formula; symmetry; method; heat of formation [eV per atom]; experiment
Ba2NbO9P2F; P2_1, No. 4; r2SCAN meta-GGA; -3.07; -
Ba24CoMo7O48; P-1; r2SCAN meta-GGA; -2.73; -
Hf4LaN6; C2/m, No. 12; r2SCAN meta-GGA; -1.66; -
Ni8Co3GeP8O32; P1, No. 1; r²SCAN+U; -1.98; -
LiZrPd6; Fm-3m; r2SCAN meta-GGA; -0.52; -
ZnNiLa; P-62m, No. 189; r²SCAN+rVV10; -0.34; -
KSbO2; C2/c, No. 15; r²SCAN+rVV10; -1.70; -
Cs2GeO2; P-1, No. 2; r²SCAN+rVV10; -1.60; -
NiLa4LiO8; Cmmm, No. 65; r2SCAN meta-GGA; -3.12; -
rhombohedral lanthanum nickel manganite; -; HSE06 hybrid DFT; -2.69; -
Au4Hf3; I4/mmm, No. 139; r2SCAN meta-GGA; -0.60; -
tristrontium aluminate; R3, No. 146; r2SCAN meta-GGA; -3.20; Sr3Al2O6 (Pa-3): formation enthalpy = -3544.7 kJ/mol (298 K)